MgP2 in Pna21 (gap: HSE06, wavelength: 589, thickness: 500) was studied in r2SCAN with independent particles and HSE06's gap, at 589 nm, where its real part of the refractive index at 589 nm (provided the direct gap exceeds the photon energy) equals 2.88 and its refractive-index anisotropy Δn at 589 nm (when below the direct energy gap) equals 0.297.
Within r2SCAN with independent particles and HSE06's gap, at 589 nm, lanthanum yttrium oxide (La₃YO₆) in #206 (gap: HSE06, wavelength: 589, thickness: 500) is found to have a real part of the refractive index at 589 nm (provided the direct gap exceeds the photon energy) of 1.971 and a refractive-index anisotropy Δn at 589 nm (when below the direct energy gap) of 0.000.
Within r2SCAN with independent particles and HSE06's gap, at 589 nm, Bi2TiO5 in Cmc21 (gap: HSE06, wavelength: 589, thickness: 500) is found to have a real part of the refractive index at 589 nm (provided the direct gap exceeds the photon energy) of 2.24 and a refractive-index anisotropy Δn at 589 nm (when below the direct energy gap) of 0.030.
hexagonal perovskite Ba₅Nb₄O₁₅ (gap: own, wavelength: 589, thickness: 500) was studied in r2SCAN with independent particles and r2SCANh's gap, at 589 nm, where its real part of the refractive index at 589 nm (provided the direct gap exceeds the photon energy) equals 2.20 and its refractive-index anisotropy Δn at 589 nm (when below the direct energy gap) equals 0.109.
Within r2SCAN with independent particles and HSE06's gap, at 589 nm, cesium tin phosphide (Cs₂SnP₂) in #72 (gap: HSE06, wavelength: 589, thickness: 500) is found to have a real part of the refractive index at 589 nm (provided the direct gap exceeds the photon energy) of 2.64 and a refractive-index anisotropy Δn at 589 nm (when below the direct energy gap) of 0.355.
gadolinium copper oxide (Gd₃CuO₆) in #2 (gap: HSE06, wavelength: 589, thickness: 30) was studied in r2SCAN+U with independent particles and HSE06's gap, at 589 nm, where its real part of the refractive index at 589 nm (provided the direct gap exceeds the photon energy) equals 2.48 and its refractive-index anisotropy Δn at 589 nm (when below the direct energy gap) equals 0.655.
Within an independent-particle absorption spectrum (r2SCAN, shifted to HSE06's gap), potassium strontium tantalum oxide (KSr₂TaO₅) in #71 is found to have a real part of the refractive index at 589 nm (provided the direct gap exceeds the photon energy) of 1.91, a theoretical absorption onset offset E_onset − E_g of 0.53 eV, a Δn(589 nm) of 0.068 and a refractive index n (λ = 589 nm) of 1.913.
KZrSnF7 in Pmna (gap: G0W0, wavelength: 589, thickness: 500) was studied in r2SCAN with independent particles and G0W0's gap, at 589 nm, where its real part of the refractive index at 589 nm (provided the direct gap exceeds the photon energy) equals 1.55 and its refractive-index anisotropy Δn at 589 nm (when below the direct energy gap) equals 0.015.